InGaAsP (space group I2<sub>1</sub>2<sub>1</sub>2<sub>1</sub>) | DFT-HSE06 (remark: doubtful: it includes the strain energy of another functional's geometry) | ΔH<sub>mix</sub> relative to InGaP<sub>2</sub> (P-4m2) and InGaAs<sub>2</sub> (P-4m2) 3.214 meV atom⁻¹
In<sub>2</sub>Ga<sub>2</sub>AsP<sub>3</sub> (space group Fmm2) | PET-OMAD-S (machine-learned potential) | ΔH<sub>mix</sub> relative to InGaP<sub>2</sub> (P-4m2) and InGaAs<sub>2</sub> (P-4m2) 1.983 meV atom⁻¹